Computed values

Compound  Space group  Method  Width of the transparency window above the lowest plasmon [eV]  Width of the photon-energy interval showing hyperbolic behaviour [eV]  Chroma √(a*² + b*²)  L*  Redness (a*)  Colour coordinate b*
orthorhombic scandium zirconium nitride Sc$_{2}$ZrN$_{3}$  Immm  r2SCAN+rVV10  0.61  0.00  60  38  56  -19